CdZn3Ni4Pd2Pt2O16 [C2] by r²SCAN+U => shear modulus G 56 GPa
HfTa2C2 [R-3m] by r2SCAN meta-GGA => cell volume per atom 13.3 Å³ per atom
zinc blende BeSe [F$\bar{4}$3m, cubic], temperature: 300 by Boltzmann equation in r²SCAN+rVV10 => average lattice thermal conductivity at 300 K (r2SCAN+rVV10) 105.3 W m⁻¹ K⁻¹, lowest directional κ$_{L}$ at 300 K (r2SCAN, phonon BTE) 105.32 W m⁻¹ K⁻¹, r2SCAN Boltzmann-transport lattice thermal conductivity anisotropy (highest/lowest direction) at 300 K 1.00, average relative linewidth ⟨Γ/ω⟩ at 300 K from the r2SCAN phonon Boltzmann equation 0.18 %, Wigner coherence term as a fraction of the total lattice thermal conductivity at 300 K (r2SCAN, Boltzmann transport) 0.35 %
monoclinic Cu$_{2}$O$_{11}$Ta$_{4}$ (10$\bar{1}$) [C2/c, monoclinic] by r²SCAN+U => ionization energy 6.18 eV
tetragonal ordered Mg$_{0.875}$Zn$_{0.125}$O (111) [P4/mmm, tetragonal] by r2SCAN meta-GGA => surface energy 1.22 J/m^2
rhombohedral B$_{2}$MoO$_{6}$Y [R$\bar{3}$, rhombohedral], temperature: 300 by Boltzmann equation in r²SCAN => average relative linewidth ⟨Γ/ω⟩ at 300 K from the r2SCAN phonon Boltzmann equation 1.36 %, Wigner coherence term as a fraction of the total lattice thermal conductivity at 300 K (r2SCAN, Boltzmann transport) 2.64 %
orthorhombic As$_{2}$Cd [Aea2, orthorhombic] by r²SCAN+rVV10 => compression modulus 53 GPa
monoclinic GaH$_{2}$MgO$_{5}$V [C2/m, monoclinic], temperature: 300 by Boltzmann equation in PET-OMat, on a structure that the potential relaxed and DFT didn't => κ$_{C}$/(κ$_{P}$ + κ$_{C}$) at 300 K (phonon BTE, ML potential) 7.09 %, MLIP-BTE ratio of four-phonon to total scattering for heat-conducting modes at T = 300 K 20.4 %, phonon mean-free-path at a normalised accumulated thermal conductivity of 0.5 at 300 K (Peierls–Boltzmann equation, ML interatomic potential) 20.0 nm, a-axis lattice thermal conductivity at 300 K (BTE, machine-learned potential) 5.56 W m⁻¹ K⁻¹, lattice thermal conductivity κ$_{b}$ at 300 K from BTE calculations with an ML potential 14.77 W m⁻¹ K⁻¹, lattice thermal conductivity along the c axis at 300 K (BTE, MLIP) 4.71 W m⁻¹ K⁻¹